With r2SCAN, we obtain for the C_i-C_i associate in 4H-SiC [P6_3mc] (4H polytype, 0 charge state, C site with 4 Si neighbors at 1.88–1.90 Å) (remark: such values missed their lab check) an initial-state C 1s binding-energy shift from the perfect crystal (one atom 0.7 Å from the defect's centre, the lower in value of 2 sorts there) of -0.20 eV, an initial-state C 1s binding-energy shift from the perfect crystal (one atom 0.7 Å from the defect's centre, the higher in value of 2 sorts there) of 0.28 eV, an initial-state C 1s binding-energy shift from the perfect crystal (one atom 1.8 Å from the defect's centre) of -0.56 eV, an initial-state C 1s binding-energy shift from the perfect crystal (one atom 2.0 Å from the defect's centre) of -0.20 eV, an initial-state C 1s binding-energy shift from the perfect crystal (mean over 2 atoms 2.7 Å from the defect's centre) of -0.16 eV and an initial-state C 1s binding-energy shift from the perfect crystal (mean over 2 atoms 3.0 Å from the defect's centre) of -0.27 eV.